| crystal | system | method | remark | result |
|---|---|---|---|---|
| H-passivated GaN(0001) (2×2) surface with N adatoms | reaction SiH2Cl2(g) + H* → SiH2Cl* + HCl(g) (exchange with a surface group; the molecule's Cl atom bonds to the surface group's H atom, and the rest of the molecule stays on the surface) at a surface N adatom, 1.05 nm² supercell | HSE06-D3(BJ)//r²SCAN+rVV10 | not checked against measurements; a higher saddle may lie on the way; the saddle covers only a later part of the step; the saddle covers only part of the step; the saddle may be that of another motion | activation energy of the reverse reaction starting from the adsorbed products 0.02 eV |
| amorphous SiO₂ with a surface OH density of 4.1 nm⁻² | etch step (*O)2Si(OH)2 + H2O(g) + NH3(g) → (*O)Si(OH)3 + *OH + NH3(g) (H2O breaking the Si-O back bond, with NH3 as the proton's relay; once the site has reacted with 1 H2O), initial coordination shell of the reacting Si: 4 O at 1.61, 1.63, 1.63 and 1.63 Å, scissile bond 1.63 Å, supercell area 1.45 nm² | RPBE//r²SCAN+rVV10 | r2SCAN+rVV10 missed its lab check on barriers; a higher saddle may lie on the way; one patch of a glass that a learned potential made; one site of one small amorphous model; the surface is metastable, as it has a lower form | reverse barrier height measured from the adsorbed product state 0.64 eV |